Calculated properties

- bare m-HfO$_2$($\bar{1}$11) surface, surface Hf atom (bonded to 6 O, and to Cl of the adsorbate; 1.3 Å below the adsorbate-free surface's top heavy atom; one of 4 alike) beside reacted PCl3 (split into Cl2P (on Hf and O) and Cl (on Hf)), coverage 0.76 × 10¹⁴ cm⁻²: HSE06 ΔSCF on r2SCAN+rVV10 geometries (remark: its lab check passed, but had no case like this; other products may be lower; less sure for a transition metal in a compound) hafnium 4f7/2 core-electron binding energy shift (ΔCEBE) from the same level in the substrate 0.15 eV